First-principles data

* MgCdBeZnS$_{4}$ (space group I-4, #82): r²SCAN calculated minimum direct band gap 3.097 eV